Simulation summary

unsupported c-HfO2(111) film (P-43m, 5 cation layers), at +1.5% biaxial strain, bare, held to its symmetry by LDA on r2SCAN+rVV10 geometries (remark: not checked against measurements; keeps its phase only while its symmetry is held) → surface energy (mean of both faces, relative to the equally strained crystal) 1.54 J/m², energy relative to the bulk monoclinic (P21/c) phase without strain 595.0 meV per cation, vacuum level at the polarization's positive face minus that at its negative face 0.05 eV